Relaxed structures from a DFT study of Bi on As's site at the As core of the 90° Shockley partial in GaAs (F-43m)

They can include metastable forms and reference structures, such as a clean host or a free molecule. Learned potentials proposed many of the starting structures, and made any amorphous part.

The defect in the dipole's cell (As287BiGa288, charge -3, net moment 1 μB), relaxed in r2SCAN:
576
Lattice="19.6274 -19.6999 0.0151 21.968 19.6999 -0.0305 0 0 16.0337" pbc="T T T"
As 20.444 -16.824 0.038
Ga 22.728 -15.992 0.029
As 15.683 -13.533 0.025
As 22.63 -13.534 0.018
Ga 18.001 -12.712 0.024
Ga 24.91 -12.67 0.006
As 10.979 -10.249 0.027
As 17.969 -10.249 0.017
As 24.883 -10.227 0.002
Ga 13.311 -9.416 0.006
Ga 20.288 -9.432 0.012
As 20.321 -6.974 0.01
Ga 29.521 -6.182 0.001
Ga 8.594 -6.116 0.023
Ga 15.697 -6.139 0.007
Ga 22.64 -6.147 0.004
As 8.503 -3.658 0.026
As 15.822 -3.683 0
As 22.76 -3.691 0.002
Ga 3.822 -2.867 0.033
Ga 18.181 -2.869 0.005
As 18.519 -0.425 0.005
As 38.295 -0.438 0.011
Ga 20.842 0.42 -0.004
As 35.462 2.815 0.021
As 21.14 2.871 -0.002
As 14.357 3.002 -0.008
Ga 30.594 3.632 0.04
Ga 23.479 3.7 -0.005
Ga 37.765 3.702 0.013
Ga 16.64 3.753 -0.001
As 30.598 6.119 0.009
As 16.712 6.187 -0.003
As 23.584 6.159 -0.003
Ga 19.005 6.996 -0.004
Ga 25.919 6.97 0
Ga 32.941 6.957 0.002
As 19.025 9.442 -0.002
As 25.948 9.434 -0.001
Ga 14.444 10.188 0.004
Ga 21.324 10.263 -0.003
Ga 28.274 10.258 0.004
As 14.428 12.611 0.029
As 21.289 12.715 0
As 28.247 12.725 -0.004
Ga 16.701 13.472 -0.015
Ga 23.59 13.541 -0.001
As 23.489 15.994 0.001
Ga 18.873 16.795 -0.005
Ga 31.902 -3.027 0.109
As 3.498 -0.414 0.113
Ga 1.172 0.421 0.078
Ga 7.914 0.401 0.068
Ga 13.876 0.623 0.275
As 32.508 -0.64 0.603
Ga 11.638 0.615 1.31
As 34.736 -0.618 1.809
As 12.236 -3.567 1.859
As 28.774 -0.441 1.936
As 10.968 2.936 1.901
Ga 8.706 7.022 1.947
As 16.991 -16.821 2.043
Ga 19.289 -15.987 2.04
As 19.173 -13.532 2.027
As 26.049 -13.5 1.994
Ga 14.467 -12.75 2.027
Ga 21.476 -12.711 2.019
As 14.464 -10.264 2.017
As 21.442 -10.256 2.013
As 28.307 -10.249 1.987
Ga 30.616 -9.489 1.995
Ga 9.816 -9.389 2.034
Ga 16.796 -9.435 2.022
Ga 23.744 -9.422 2.009
As 30.604 -7.066 2.001
As 16.835 -6.966 2.024
As 23.775 -6.972 2.004
As 9.827 -6.896 2.023
Ga 19.172 -6.152 2.015
Ga 26.083 -6.151 1.996
Ga 12.174 -6.05 1.95
As 5.033 -3.671 2.043
As 19.297 -3.693 2.019
As 26.184 -3.699 1.992
Ga 35.132 -3.035 2.002
Ga 21.636 -2.858 2.003
Ga 28.504 -2.899 2
Ga 14.676 -2.809 1.984
As 21.953 -0.41 1.998
Ga 17.486 0.41 2.032
Ga 24.319 0.418 1.962
Ga 39.31 0.424 2.033
As 4.245 2.874 2.018
As 17.714 2.867 2.002
As 24.637 2.868 1.989
Ga 34.154 3.56 2.007
Ga 20.019 3.7 2.005
Ga 27.023 3.653 1.998
Ga 6.495 3.76 1.971
Ga 13.211 3.824 1.97
As 27.089 6.132 1.997
As 34.101 6.07 2
As 13.272 6.241 1.997
As 20.128 6.157 2.002
Ga 29.435 6.949 2.024
Ga 15.58 6.982 2.005
Ga 22.44 6.984 2.003
As 15.589 9.411 2.013
As 22.475 9.442 2.004
As 29.46 9.438 2.008
Ga 17.874 10.248 2.006
Ga 24.79 10.269 2.004
As 17.835 12.693 2.009
As 24.765 12.73 2.006
Ga 20.121 13.524 2.005
Ga 27.082 13.569 2.007
As 20.015 15.973 2.006
Ga 22.293 16.814 2.003
As 21.996 19.273 2.022
Ga 32.908 -6.331 2.059
As 32.895 -3.922 2.115
Ga 7.351 -2.791 2.076
As 15.198 -0.399 2.061
Ga 4.676 0.427 2.098
As 31.705 2.787 2.072
As 7.054 -0.336 2.221
Ga 31.08 0.389 2.246
As 11.75 -0.36 3.637
Ga 11.188 -2.749 3.92
Ga 9.859 3.808 3.931
As 9.849 6.237 3.942
As 20.443 -16.826 4.044
Ga 22.732 -15.994 4.038
As 15.671 -13.551 4.029
As 22.62 -13.542 4.024
Ga 17.991 -12.725 4.027
Ga 24.91 -12.714 4.013
As 10.979 -10.266 4.03
As 17.967 -10.263 4.021
As 24.868 -10.267 4.01
Ga 27.163 -9.458 3.996
Ga 13.299 -9.393 4.013
Ga 20.285 -9.441 4.016
As 20.324 -6.984 4.012
As 27.161 -7.027 4.001
As 13.318 -6.901 3.989
Ga 29.464 -6.274 4.002
Ga 15.673 -6.111 4.026
Ga 22.639 -6.149 4.006
Ga 8.674 -6.003 4.035
As 29.482 -3.863 4.001
As 22.757 -3.697 3.999
As 15.767 -3.645 4.034
As 8.703 -3.495 4.041
Ga 3.789 -2.877 4.035
Ga 18.149 -2.852 4.019
Ga 25.077 -2.865 3.996
As 3.455 -0.421 4.042
As 25.374 -0.42 3.983
As 38.105 -0.434 3.962
Ga 27.73 0.345 4.016
Ga 1.132 0.416 4.04
Ga 14.047 0.398 4.049
Ga 20.841 0.418 4.022
Ga 35.713 0.386 3.979
As 28.15 2.811 4.02
As 35.408 2.839 4.006
As 14.284 2.871 3.958
As 21.15 2.869 4.003
As 7.578 3 3.999
Ga 16.582 3.681 4.001
Ga 23.491 3.696 3.997
Ga 37.739 3.684 4.002
As 16.686 6.133 4.006
As 30.591 6.098 4.044
As 23.597 6.161 4
Ga 32.936 6.935 4.012
Ga 12.14 7.025 3.998
Ga 18.983 6.967 4.007
Ga 25.931 6.981 3.999
As 12.131 9.447 3.999
As 19.011 9.421 4.009
As 25.972 9.454 4.001
Ga 14.444 10.197 4.02
Ga 21.311 10.252 4.008
Ga 28.301 10.304 4.006
As 14.424 12.616 4.045
As 21.274 12.706 4.011
As 28.308 12.787 4.004
Ga 16.684 13.499 4.02
Ga 23.574 13.532 4.007
As 23.463 15.986 4.008
Ga 18.845 16.812 4.002
As 36.224 -3.757 4.053
Ga 31.751 -3.053 4.092
As 18.496 -0.408 4.077
Ga 30.562 3.603 4.084
Ga 8.085 0.614 4.303
As 31.349 -0.683 4.365
Ga 10.317 0.607 5.339
As 28.944 -0.531 5.917
As 10.945 2.93 5.912
As 16.951 -16.832 6.044
Ga 19.26 -16.006 6.041
As 19.155 -13.546 6.035
As 26.045 -13.501 6.03
Ga 14.494 -12.72 6.033
Ga 21.462 -12.725 6.029
As 21.427 -10.268 6.023
As 28.307 -10.257 5.998
As 14.477 -10.245 6.014
Ga 30.609 -9.469 6.016
Ga 9.817 -9.399 6.035
Ga 16.807 -9.432 6.023
Ga 23.729 -9.436 6.011
As 16.846 -6.97 6.015
As 23.753 -6.987 6.013
As 30.595 -7.049 6.018
As 9.827 -6.905 6.035
Ga 19.179 -6.157 6.015
Ga 26.059 -6.174 6.006
Ga 12.171 -6.055 6.014
As 5.007 -3.701 6.027
As 19.304 -3.702 6.009
As 26.137 -3.732 6.002
As 12.224 -3.566 6.011
Ga 21.642 -2.868 6.005
Ga 28.427 -2.901 5.975
Ga 35.048 -2.897 6.041
Ga 7.31 -2.812 6.024
As 21.952 -0.421 6.008
As 34.772 -0.446 6.026
Ga 24.274 0.421 5.986
Ga 39.22 0.404 6.009
As 4.238 2.877 6.029
As 17.693 2.861 6.012
As 24.619 2.871 6.004
Ga 13.235 3.721 5.972
Ga 20.014 3.685 6.005
Ga 26.989 3.684 6.003
Ga 34.204 3.653 6.043
Ga 6.5 3.76 6.028
As 20.125 6.146 6.008
As 34.144 6.131 6.015
As 13.26 6.168 5.988
As 27.077 6.154 6.008
Ga 8.709 7.01 5.963
Ga 15.561 6.959 6.009
Ga 22.44 6.971 6.005
Ga 29.419 6.975 6.023
As 15.581 9.395 6.02
As 22.472 9.431 6.008
As 29.454 9.454 6.014
Ga 17.867 10.242 6.013
Ga 24.788 10.253 6.007
As 17.829 12.689 6.022
As 24.756 12.712 6.006
Ga 20.111 13.537 6.011
Ga 27.069 13.545 6.003
As 20.004 15.991 6.013
Ga 22.284 16.827 6.01
As 21.969 19.285 6.006
Ga 32.895 -6.278 6.051
As 32.848 -3.866 6.086
Ga 14.632 -2.781 6.061
As 6.763 -0.401 6.103
Ga 4.486 0.414 6.071
Ga 17.307 0.417 6.075
As 31.869 2.806 6.068
As 14.915 -0.33 6.202
Ga 32.407 0.377 6.209
As 10.205 -0.386 7.643
Ga 10.814 -2.775 7.92
Ga 27.721 0.359 7.857
Ga 9.874 3.778 7.93
As 20.431 -16.83 8.046
Ga 22.717 -16 8.04
As 15.67 -13.547 8.042
As 22.619 -13.544 8.032
Ga 17.987 -12.721 8.041
Ga 24.898 -12.684 8.021
As 10.978 -10.263 8.043
As 17.961 -10.258 8.033
As 24.864 -10.247 8.018
Ga 13.308 -9.424 8.022
Ga 20.279 -9.44 8.028
Ga 27.165 -9.448 8.002
As 20.311 -6.983 8.026
As 27.169 -7.016 8.009
As 13.349 -6.948 7.996
Ga 22.628 -6.156 8.019
Ga 29.468 -6.234 8.019
Ga 8.596 -6.118 8.04
Ga 15.696 -6.143 8.022
As 29.468 -3.814 7.988
As 8.506 -3.66 8.043
As 15.822 -3.687 8.016
As 22.739 -3.702 8.019
As 36.197 -3.736 8.04
Ga 3.816 -2.866 8.042
Ga 18.181 -2.873 8.019
Ga 25.057 -2.868 8.004
As 18.515 -0.429 8.017
As 25.353 -0.425 7.984
As 38.167 -0.431 8.04
Ga 20.836 0.416 8.001
As 28.15 2.82 7.987
As 35.424 2.801 8.032
As 7.633 2.881 8.007
As 21.14 2.866 8.013
As 14.359 3.003 8.009
Ga 30.557 3.618 8.026
Ga 23.48 3.694 8.01
Ga 37.725 3.685 8.028
Ga 16.643 3.751 8.016
As 30.589 6.108 8.014
As 9.842 6.21 7.962
As 16.713 6.185 8.017
As 23.587 6.154 8.014
Ga 32.935 6.937 8.023
Ga 12.14 6.992 7.989
Ga 19.007 6.996 8.012
Ga 25.92 6.968 8.017
As 12.133 9.419 7.993
As 19.025 9.442 8.016
As 25.95 9.432 8.017
Ga 14.436 10.207 8.019
Ga 21.323 10.266 8.011
Ga 28.276 10.255 8.026
As 14.408 12.633 8.037
As 21.284 12.719 8.011
As 28.249 12.722 8.016
Ga 16.669 13.521 8.017
Ga 23.585 13.543 8.01
As 23.483 15.996 8.007
Ga 18.829 16.816 8.017
Ga 31.729 -3.003 8.075
As 3.47 -0.415 8.108
Ga 35.795 0.32 8.125
Ga 1.13 0.412 8.057
Ga 7.917 0.4 8.082
As 32.244 -0.69 8.325
Ga 13.88 0.623 8.291
Ga 11.641 0.616 9.327
As 12.236 -3.57 9.875
As 28.649 -0.455 9.944
As 10.969 2.937 9.918
Ga 19.273 -15.995 10.05
As 19.168 -13.538 10.04
As 26.047 -13.504 10.009
Ga 14.461 -12.757 10.047
Ga 21.47 -12.718 10.035
As 14.462 -10.269 10.034
As 21.434 -10.263 10.03
As 28.307 -10.254 10.001
Ga 30.618 -9.489 10.01
Ga 9.816 -9.396 10.049
Ga 16.794 -9.438 10.039
Ga 23.735 -9.432 10.026
As 30.608 -7.071 10.009
As 16.831 -6.969 10.042
As 23.758 -6.983 10.023
As 9.827 -6.901 10.039
Ga 19.167 -6.157 10.033
Ga 26.064 -6.168 10.013
Ga 12.174 -6.053 9.966
As 19.288 -3.698 10.039
As 26.149 -3.718 10.011
Ga 21.625 -2.864 10.024
Ga 28.461 -2.92 9.996
Ga 14.677 -2.811 10
Ga 35.092 -2.832 10.05
As 21.904 -0.413 10.026
Ga 17.489 0.408 10.049
Ga 24.246 0.421 9.986
Ga 30.949 0.409 9.974
Ga 39.31 0.412 10.019
As 31.699 2.78 10.042
As 4.24 2.872 10.028
As 17.716 2.864 10.02
As 24.626 2.866 10.013
Ga 34.17 3.532 10.039
Ga 20.021 3.696 10.021
Ga 27.014 3.656 10.008
Ga 6.492 3.756 9.985
Ga 13.212 3.826 9.987
As 27.087 6.133 10.02
As 34.1 6.053 10.024
As 13.272 6.244 10.014
As 20.13 6.153 10.016
Ga 29.441 6.926 10.044
Ga 8.705 7.019 9.963
Ga 15.578 6.99 10.02
Ga 22.441 6.983 10.017
As 15.585 9.421 10.024
As 22.475 9.442 10.017
As 29.464 9.422 10.028
Ga 17.87 10.257 10.017
Ga 24.79 10.27 10.018
As 17.83 12.702 10.015
As 24.764 12.731 10.017
Ga 20.116 13.531 10.014
Ga 27.081 13.569 10.022
As 20.013 15.977 10.008
Ga 22.289 16.814 10.008
As 21.999 19.272 10.016
As 16.976 -16.829 10.051
Ga 32.901 -6.268 10.062
As 32.878 -3.859 10.065
As 5.031 -3.67 10.053
Ga 7.349 -2.79 10.089
As 15.2 -0.401 10.078
As 34.622 -0.446 10.117
Ga 4.663 0.424 10.096
As 7.046 -0.336 10.229
As 11.75 -0.36 11.653
Ga 11.187 -2.749 11.935
Ga 35.979 0.371 11.918
Ga 9.858 3.809 11.947
As 15.688 -13.538 12.046
As 22.618 -13.546 12.04
Ga 18.001 -12.716 12.043
Ga 24.908 -12.721 12.029
As 10.978 -10.267 12.048
As 17.972 -10.256 12.038
As 24.862 -10.277 12.026
Ga 27.158 -9.475 12.011
Ga 13.3 -9.393 12.029
Ga 20.288 -9.439 12.034
As 20.321 -6.983 12.032
As 27.149 -7.048 12.016
As 13.317 -6.901 12.006
Ga 29.455 -6.318 12.008
Ga 22.635 -6.152 12.026
Ga 15.673 -6.112 12.044
Ga 8.672 -6.003 12.049
As 29.452 -3.913 11.995
As 22.747 -3.7 12.024
As 36.244 -3.74 12.022
Ga 3.791 -2.877 12.046
Ga 18.147 -2.853 12.041
Ga 25.065 -2.876 12.015
As 3.465 -0.42 12.049
As 25.306 -0.424 12.003
Ga 1.147 0.418 12.036
Ga 27.623 0.371 11.97
As 28.146 2.808 12.035
As 35.451 2.825 12.043
As 14.283 2.871 11.974
As 21.147 2.87 12.025
As 7.575 3.002 12.015
Ga 16.581 3.681 12.017
Ga 23.486 3.701 12.016
Ga 37.748 3.699 12.02
As 16.685 6.134 12.019
As 9.849 6.24 11.959
As 23.595 6.165 12.019
Ga 32.942 6.933 12.026
Ga 12.141 7.029 12.016
Ga 18.984 6.965 12.018
Ga 25.93 6.986 12.016
As 19.013 9.418 12.016
As 12.134 9.452 12.017
As 25.97 9.458 12.019
Ga 14.444 10.216 12.03
Ga 21.312 10.252 12.02
Ga 28.303 10.299 12.021
As 14.427 12.641 12.043
As 21.276 12.705 12.018
As 28.307 12.785 12.019
Ga 16.692 13.519 12.025
Ga 23.575 13.533 12.019
As 23.466 15.986 12.016
Ga 18.877 16.816 12.021
As 20.439 -16.827 12.054
Ga 22.727 -15.998 12.051
As 15.765 -3.645 12.053
As 8.7 -3.494 12.056
Ga 31.736 -3.194 12.093
As 18.485 -0.409 12.104
As 38.304 -0.428 12.058
Ga 14.047 0.397 12.066
Ga 20.825 0.42 12.057
Ga 30.588 3.551 12.088
As 30.604 6.064 12.068
Ga 8.077 0.614 12.315
Bi 31.367 -0.567 12.514
Ga 10.313 0.606 13.352
As 28.85 -0.586 13.833
As 10.942 2.929 13.928
As 26.047 -13.499 14.047
Ga 14.517 -12.696 14.046
Ga 21.472 -12.719 14.047
As 21.433 -10.263 14.041
As 28.313 -10.251 14.015
As 14.487 -10.228 14.032
Ga 30.617 -9.464 14.036
Ga 9.816 -9.396 14.049
Ga 16.816 -9.421 14.04
Ga 23.735 -9.436 14.029
As 16.85 -6.962 14.033
As 23.756 -6.988 14.031
As 30.615 -7.038 14.033
Ga 19.183 -6.151 14.035
Ga 26.064 -6.189 14.023
Ga 12.17 -6.054 14.03
As 5.005 -3.699 14.042
As 19.306 -3.698 14.031
As 26.139 -3.748 14.021
As 12.222 -3.566 14.028
Ga 28.44 -2.977 13.985
Ga 21.643 -2.864 14.03
Ga 35.115 -2.911 14.022
Ga 7.308 -2.811 14.04
As 21.954 -0.417 14.04
As 34.965 -0.437 13.972
Ga 24.274 0.43 14.023
Ga 39.382 0.429 14.044
As 4.236 2.879 14.045
As 17.691 2.863 14.029
As 24.62 2.878 14.024
Ga 13.233 3.72 13.988
Ga 20.011 3.688 14.024
Ga 26.989 3.69 14.012
Ga 34.284 3.705 14.048
Ga 6.498 3.761 14.044
As 20.122 6.149 14.025
As 13.259 6.168 14.005
As 27.078 6.157 14.025
As 34.168 6.169 14.037
Ga 8.712 7.013 13.981
Ga 15.56 6.961 14.021
Ga 22.437 6.975 14.022
Ga 29.427 6.962 14.038
As 15.581 9.398 14.028
As 22.471 9.434 14.024
As 29.457 9.445 14.03
Ga 17.872 10.232 14.021
Ga 24.786 10.256 14.023
As 17.845 12.675 14.015
As 24.754 12.716 14.022
Ga 20.127 13.525 14.027
Ga 27.068 13.547 14.018
As 20.033 15.976 14.025
Ga 22.309 16.821 14.03
As 16.977 -16.824 14.065
Ga 19.277 -15.995 14.062
As 19.168 -13.537 14.052
As 9.825 -6.903 14.051
Ga 32.928 -6.296 14.078
As 32.909 -3.877 14.099
Ga 14.63 -2.781 14.079
As 6.761 -0.4 14.12
Ga 4.483 0.416 14.089
Ga 17.303 0.419 14.099
As 31.952 2.857 14.141
As 22.078 19.286 14.051
As 14.912 -0.33 14.221
Ga 32.756 0.515 14.483
As 10.201 -0.385 15.659
Ga 10.812 -2.774 15.937
Ga 27.841 0.396 15.909
Ga 9.872 3.778 15.947
Ga 27.188 -9.421 16.019
As 27.21 -6.977 16.027
As 13.35 -6.942 16.014
As 36.251 -3.79 16.014
As 29.573 -3.73 16.02
Ga 25.087 -2.86 16.023
As 25.451 -0.416 15.973
Ga 35.99 0.365 15.99
As 28.182 2.847 15.992
As 7.63 2.882 16.025
As 9.842 6.21 15.98
Ga 12.14 6.991 16.006
As 12.135 9.419 16.013
